Computed values

Crystal & System & Functional & Mean distance to the nearest neighbour [Å] & Height between the outermost atoms [Å] & Distance from a replaced site to the nearest atom of the rest of the film [Å] \\
\hline
ThCu$_{2}$ & thin film exposing the (10$\bar{1}$1) face, about 10 Å thick, with Au for the outermost Cu & PBEsol & 2.650 & 8.347 & 2.571 \\